Simulation summary

## rhombohedral CaZrN2 in R-3m
HSEsol results
calculated min. direct gap: 2.075 eV

## monoclinic Ir2SbAsSe2 in P21, uniaxial [001] strain of -0.75%
DFT (r2SCAN) results
atomic volume: 18.9 Å3/atom